DFT results

crystal	theory	remark	result
reaction Fe(OH)(g) + e⁻ → Fe(g) + OH⁺(g) + 2e⁻	PBE0-D3(BJ)//ωB97X-D3(BJ)	not checked against measurements; a ground state's spin is unsure	E$_{th}$ (thermochemical, 0 K) 16.46 eV
one Au atom on free-standing monolayer 1H-MoTe2 with one Te vacancy in the upper face	rev-vdW-DF2 on r²SCAN+rVV10 geometries	the same calculation in r2SCAN+rVV10 missed its lab check	−ΔE$_{ads}$ at the most stable site, relative to the free atom 3.54 eV; energy at the penetration transition state, referenced to the free atom 0.20 eV; energy of the most strongly bound site measured from the adatom state on the pristine sheet -2.27 eV; energy at the top of the pass-through path measured from the adatom state on the pristine monolayer 1.46 eV